DFT-PBE run on cubic BaZrO3 [Pm-3m], -1.6% biaxial strain in the (110) plane finished: energy relative to the unstrained cell = 7.931 meV/atom, mean in-plane stress, positive in tension = -5.143 GPa